Computed values

Si DB with three O nearest neighbours near the Si(001)/SiO2 interface (model #3), 3.6 Å into the amorphous SiO2 from interface 2, total charge 0, reaction: Si-H + NH3 → Si-NH2 + H2
functional: HISS
remark: one path at one site in one model; an end point may not be fully relaxed; the reactants have a lower arrangement; not checked against measurements
energy of the reaction's starting structure, taking the isolated uncharged passivated site plus NH3 in vacuum as zero: 0.15 eV

unsaturated bond on a Si atom bonded to three O atoms, close to the interface of SiO2 on Si0.5Ge0.5(001) strained to match Si, 3.6 Å into the amorphous SiO2 from interface 2, total charge 0, reaction: Si-H + NH3 → Si-NH2 + H2
functional: hybrid DFT (HSE06)
remark: one path at one site in one model; an end point may not be fully relaxed; the reactants have a lower arrangement; not checked against measurements
energy of the reaction's starting structure, taking the isolated uncharged passivated site plus NH3 in vacuum as zero: 0.21 eV